Computed values

Formula; System; Method; Remark; Energy measured from the phase-separated perovskites 0.75 SrTiO3 + 0.25 SrSnO3 [meV per formula unit]
perovskite SrTiO3 with 2 Sn for Ti in 8 formula units; one quasi-random cell, stress-free; DFT (LDA); not checked against measurements; 31.3
a (111) superlattice of perovskite SrTiO3 and SrSnO3; 3 and 1 cation planes in turn, stress-free; HSE06 on r2SCAN+rVV10 geometries; not checked against measurements; 41.8